Simulation summary

Q: What does HSE06 give for Nb$_{6}$TaHf in Amm2?
A: The formation energy is 0.05 eV/atom.

Q: What does PBEsol give for VSrBaO$_{4}$ in Cmcm?
A: The formation energy is -2.84 eV/atom.

Task: estimate the r2SCAN+SOC result for Sc2Ir3Ga in P-3m1 (remark: doubtful: it includes the strain energy of another functional's geometry).
Answer: formation energy -0.93 eV/atom

Q: What does HSE06 give for Nb$_{4}$Ta$_{3}$N$_{7}$ in I4/mmm?
A: The formation energy is -1.03 eV/atom.

Task: estimate the MACE-MPA-0 (machine-learned potential) result for Ir6CoGa5 in Immm.
Answer: formation energy -0.31 eV/atom

Q: What does r2SCAN give for Ti2IrGe2 in P4/mnc?
A: The formation energy is -0.68 eV/atom.

Task: estimate the r2SCAN result for RhRuZr$_{4}$ in P4/mmm.
Answer: formation energy -0.53 eV/atom

Q: What does OFR2 give for Hf2Cu2SnSiAsP in I212121 (remark: doubtful: it includes the strain energy of another functional's geometry)?
A: The formation energy is -0.49 eV/atom.

Task: estimate the PET-OMAD-S (machine-learned potential) result for CdAl$_{2}$Ag$_{3}$Ba$_{3}$Ge$_{6}$ in F222.
Answer: formation energy -0.40 eV/atom

Q: What does PBEsol give for NbPtCu3Ni in R3m?
A: The formation energy is -0.23 eV/atom.

Task: estimate the vdW-DF3-opt2 result for NbTiSb in P4/nmm (remark: doubtful: it includes the strain energy of another functional's geometry).
Answer: formation energy -0.30 eV/atom

Q: What does MACE-MPA-0 (machine-learned potential) give for Zn$_{2}$La$_{4}$O in I4/mmm?
A: The formation energy is -0.98 eV/atom.